Simulation summary

r2SCAN+rVV10 predicts that monoclinic Na3GeTeSe2 (P21/c) has a formation energy of -0.9 eV per atom.